First-principles data

1. Mg2Cr3TiS8 (R-3m), (11-23) surface: r²SCAN surface formation energy 0.85 J/m^2
2. FeAlCrO4 (Imma): r²SCAN ΔH_f -2.45 eV/atom
3. TlBiP2S6 (P21), (101) surface: r²SCAN+rVV10 surface formation energy 0.27 J/m^2
4. tetragonal VMg4O5 (I4/mmm): r²SCAN+U largest atomic magnetic moment 2.17 μ_B, saturation magnetization 0.00 T, energetic preference for ferromagnetism over the lowest-lying alternative ordering -208 meV per magnetic atom
5. orthorhombic Ga2Co3B2 (Cmmm): r²SCAN computed E_g 0.00 eV
6. BaBe2Si2O7 (Pmn21): r²SCAN bulk modulus 93 GPa
7. (010) monoclinic C6F8 surface (P21/c): r²SCAN+D4 surface formation energy 0.10 J/m^2
8. rhombohedral In3ScSe6 (R3): r²SCAN atomic volume 25.5 Å³/atom